Q: What does r2SCAN give for fcc aluminum (100) surface with one adsorbed carbon atom per cell (128 Å² surface supercell)?
A: The mean Al-C bond length between added atoms and substrate is 2.06 Å.

Q: What does r2SCAN give for Al3Li(111) (AuCu3 structure type) with 1 C_ads per cell (111 Å² surface supercell)?
A: The mean Al-C bond length between added atoms and substrate is 1.91 Å and the mean Li-C bond length between added atoms and substrate is 2.44 Å.

Q: What does r2SCAN give for RhAl(110) in the CsCl structure with 8.0 × 10^14 C atoms/cm², deposited at random and then annealed (averaged over 2 configurations, surface cell area 100 Å²)?
A: The mean Al-C bond length between added atoms and substrate is 2.03 Å and the mean Rh-C bond length between added atoms and substrate is 2.16 Å.